hydrogen interstitial (H_i) in amorphous In-Y oxide with In:Y = 5:1, site-averaged
functional: r2SCAN
remark: a learned potential made the glass; not checked against measurements; some of its traps are shallow in r2SCAN, and may ionise in a larger cell
E(OH beside 2 trapped e⁻) − E(hydride) at charge -1: -0.37 eV

interstitial H in amorphous In-Ga-Sn-Zn oxide (In:Ga:Sn:Zn = 2:1:1:2), mean over sites
functional: r2SCAN
remark: a learned potential made the glass; not checked against measurements; some of its traps are shallow in r2SCAN, and may ionise in a larger cell
E(OH beside 2 trapped e⁻) − E(hydride) at charge -1: -0.49 eV

interstitial H in amorphous In2O3 (in cells of 150 atoms), mean over sites
functional: HSE06
remark: a learned potential made the glass; not checked against measurements; some of its traps are shallow in r2SCAN, and may ionise in a larger cell
E(OH beside 2 trapped e⁻) − E(hydride) at charge -1: -0.29 eV

hydrogen interstitial (H_i) in amorphous In-Zn oxide with In:Zn = 1:3, site-averaged
functional: HISS
remark: a learned potential made the glass; not checked against measurements; some of its traps are shallow in r2SCAN, and may ionise in a larger cell
E(OH beside 2 trapped e⁻) − E(hydride) at charge -1: 0.09 eV